Computed values

| formula | symmetry | case | method | remark | result | experiment |
|---|---|---|---|---|---|---|
| Bi₂VAsO₈ | C2 | - | DFT-HSE06 | - | computed largest energy gap near the Fermi level 3.617 eV; computed energy gap between occupied and unoccupied states 3.617 eV | - |
| In2Ga4PSb5 | Pm | neutral P-on-Ga antisite (site 4 of 4), 24-atom cell, from the pure elements | DFT-PBE | - | energy of formation 1.60 eV | - |
| PtSe₂ (platinum diselenide) | - | V_Pt× in a sheet, 36-atom supercell, Pt-rich conditions | revPBE | doubtful: it includes the strain energy of another functional's geometry | energy of formation 2.94 eV | - |
| NbMo₃Se₈ | Pmm2 | - | rVV10 | - | V/N 21.7 Å3/atom | - |
| θ-alumina | C2/m | (110)-oriented surface, d_slab = 8.6 Å | DFT-PBEsol | - | computed band gap E_g 3.12 eV | bulk Al2O3 (θ, C2/m): band gap = 7.4 eV |
| Mg₂PCl | P6̄m2 | (112̄0)-oriented surface, d_slab = 9.0 Å | DFT-PBE | doubtful: it includes the strain energy of another functional's geometry | surface energy γ 0.19 J m⁻² | - |
| CoNiAs2 | Pnnm | (001) surface, 5.4 Å film | DFT-PBE | - | electronic DOS in a window of about ±0.4 eV centered on the Fermi energy 0.825 states/eV per atom | - |
| SnS₂ (tin disulfide) | I4̄2d | (110)-oriented surface, d_slab = 5.7 Å | HSEsol | - | computed E_g (direct) 2.846 eV | bulk SnS2 (CdI2 type (C6), P-3m1): smallest direct gap = 2.88 eV (direct transition, optical absorption) |
| ordered Hf₀.₇₅Zr₀.₂₅O₂ | I4̄2m | V_O× (next to 2 Hf), vs. pure elements, 24 atoms/cell | LAK | doubtful: it includes the strain energy of another functional's geometry | energy of formation 6.56 eV | - |
| GaAl₅As₅P | Pmm2 | - | GFN1-xTB (tight binding) | - | bulk modulus K 66 GPa | - |
| ordered Cd₀.₂₅Zn₀.₇₅S₀.₇₅Se₀.₂₅ | P3m1 | Mg_Zn (next to 4 S), (0001) biaxial strain ε_∥ = +3% (ordered-cell indexing), 1 of 12 sublattice sites | DFT-PBE | - | substitutional energy -1.34 eV | - |
| GaBNP | P6̄m2 | O_N, 11.1% O-doped | PBE+D3(BJ) | doubtful | unit-cell edge length c 6.473 Å; change in average atomic volume -2.849 % | - |
| α-cristobalite silica | P4₁2₁2 | V_Si×, 24-atom supercell, O-rich conditions | DFT (LDA) | - | energy of formation 7.07 eV | - |
| MnSe (manganese selenide) | R3̄m | V_Se×, supercell of 28 atoms | DFT (LDA) | - | total spin magnetic moment of the cell 0.000 μB; largest local spin magnetic moment μ_spin 4.162 μB | - |
| Sr₂N (strontium subnitride) | R3̄m | (112̄0)-oriented surface, d_slab = 9.5 Å | DFT (LDA) | - | work function Φ 1.04 eV | - |
| CuO (cupric oxide) | P4₂/mmc | N_O, 25% N-doped | DFT-PBE | - | lattice parameter along the a axis 2.934 Å; unit-cell edge length c 5.118 Å; average distance from the impurity site to the 4 nearest atoms 1.912 Å; change in average atomic volume -1.798 % | - |